First-principles data

r2SCANh run on monoclinic MnF3 in C2/m finished: E_form = -2.79 eV/atom [measured: MnF3 (C2/c): formation enthalpy -1071 kJ/mol (298.15 K)]
r2SCAN run on trigonal LuScBe2Ga2 in P3m1 finished: E_form = -0.50 eV/atom
HSEsol run on GeCl4 in P21/c finished: E_form = -1.03 eV/atom
r2SCAN run on W4O11Cl2 in P6mm finished: E_form = -2.11 eV/atom
r2SCAN+rVV10 run on monoclinic K4Ba7Te8 in C2/m finished: E_form = -1.69 eV/atom
r2SCAN run on orthorhombic ZrTaN2 in Pnma finished: E_form = -1.57 eV/atom
r2SCAN+rVV10 run on cubic Rb2TeI6 finished: E_form = -0.88 eV/atom
r2SCAN run on tetragonal ThCo2Sn2 in P4/nmm finished: E_form = -0.26 eV/atom
r2SCAN run on orthorhombic Sr2Pd2InH4 in Immm, without spin polarization finished: E_form = -0.58 eV/atom
r2SCAN run on tetragonal Cs2Li4Te3 in I4/mmm finished: E_form = -1.22 eV/atom
r2SCAN+U run on LiLaVO4 in P4/nmm finished: E_form = -2.97 eV/atom
r2SCAN+rVV10 run on Co2I3Cl in P21 finished: E_form = -0.43 eV/atom
r2SCAN+rVV10 run on tetragonal LaNbN2I2 in I4mm finished: E_form = -1.39 eV/atom
PBE run on rhombohedral CaY3H4 in R-3m finished: E_form = -0.47 eV/atom
r2SCAN+U+rVV10 run on CrVBr4 in C2/c finished: E_form = -1.08 eV/atom
r2SCAN run on cubic K2NaIrO6 in Fm-3m finished: E_form = -1.12 eV/atom
r2SCAN run on cubic Co6IrPd in Fm-3m finished: E_form = 0.02 eV/atom
PBE run on monoclinic V5Pd in C2/m finished: E_form = -0.06 eV/atom
PBE run on rhombohedral ordered LiBr0.2Cl0.8 in R-3m finished: E_form = -1.78 eV/atom
r2SCAN run on trigonal LiAlH4 in P3121 finished: E_form = -0.19 eV/atom [measured: LiAlH4 (P21/c): formation enthalpy -117.2 kJ/mol (298 K)]
r2SCAN run on Ba3SiO3 in P4/nbm finished: E_form = -2.50 eV/atom
HSEsol run on CsRbS in P63/mmc finished: E_form = -1.02 eV/atom
r2SCAN run on tetragonal YbVO4 in P4/nbm finished: E_form = -3.01 eV/atom
r2SCAN+U run on triclinic Li7CuFe2O10 in P-1 finished: E_form = -1.66 eV/atom
PBE run on TlAg3Te2 in Pmn21 finished: E_form = -0.12 eV/atom
r2SCAN run on I-Cu2WS4 finished: E_form = -0.55 eV/atom
r2SCAN+rVV10 run on BaCuF4 in Cmc21 finished: E_form = -3.08 eV/atom
r2SCAN+rVV10 run on tetragonal CsTl4AlS4 in I-4 finished: E_form = -0.81 eV/atom
r2SCAN+rVV10 run on trigonal Tl2GeTeO6 in P-31c, without spin polarization finished: E_form = -1.33 eV/atom
r2SCAN run on hexagonal KGd4O2N3 in P63/mmc finished: E_form = -2.23 eV/atom
r2SCAN run on chalcopyrite TlAgSe2 finished: E_form = -0.25 eV/atom
r2SCAN run on rhombohedral Mg2NCl in R-3m finished: E_form = -1.38 eV/atom